Calculations on Al on Si's site next to interstitial O in β-Si3N4 (P63/m) (charge +1, spin 1, about C1 symmetry, nucleus: N with 2 Si at 1.73 to 1.75 Å and 1 Al at 1.83 Å, 3.0 Å from the atom with the most spin) with DFT-HSE06 yield a smallest-magnitude principal value of the ¹⁴N hyperfine tensor of -1.77 MHz, an intermediate-magnitude principal value of the ¹⁴N hyperfine tensor of -2.53 MHz, a ¹⁴N hyperfine A-tensor eigenvalue with the largest absolute value of 32.0 MHz and a core-polarization contribution to the ¹⁴N isotropic hyperfine coupling constant of -11.6 MHz.